DFT results

harmonic transition-state theory on RPBE//rev-vdW-DF2 run on Rh(CH3)(CO)2* + H* -> Rh(CO)2* + CH4* on Rh (211) finished: base-10 logarithm of the per-site forward rate constant in s⁻¹ at 200 °C and unit coverages = 6.9, base-10 logarithm of the per-site forward rate constant in s⁻¹ at 300 °C and unit coverages = 8.0, base-10 logarithm of the per-site forward rate constant in s⁻¹ at 400 °C and unit coverages = 8.8, base-10 logarithm of the per-site reverse rate constant in s⁻¹ at 300 °C and unit coverages = 4.8
harmonic transition-state theory on optB88-vdW//rev-vdW-DF2 run on MoOCl(ads) → MoCl(ads) + O(ads) on the Mo(111) surface (remark: the same calculation in rev-vdW-DF2 missed its lab check on barriers) finished: log₁₀ of the forward rate constant kf (s⁻¹) at 200 °C = 4.9, log₁₀ of the forward rate constant kf (s⁻¹) at 300 °C = 6.4, log₁₀ of the forward rate constant kf (s⁻¹) at 400 °C = 7.3, base-10 logarithm of the per-site reverse rate constant in s⁻¹ at 300 °C and unit coverages = 7.4
harmonic transition-state theory on optB88-vdW//rev-vdW-DF2 run on the reaction RuF* → Ru* + F* on Ru(0001) precovered with 7.9 SiF per nm², 1.02 nm² cell (remark: the same calculation in rev-vdW-DF2 missed its lab check on clean surfaces' barriers; the layer rearranges into a lower form than its reference; the layer has a lower arrangement that the search missed; the barrier may be too high, as the path starts above the reactants' lowest state; counts from the reactant's rearranged layer; the top may be too high, as its layer is in a higher form than the reactant's; the search may have missed a lower arrangement of the layer; a lower path, on which other bonds change too, may exist) finished: log₁₀ of the forward rate constant kf (s⁻¹) at 200 °C = -6.7, log₁₀ of the forward rate constant kf (s⁻¹) at 300 °C = -3.3, log₁₀ of the forward rate constant kf (s⁻¹) at 400 °C = -1.0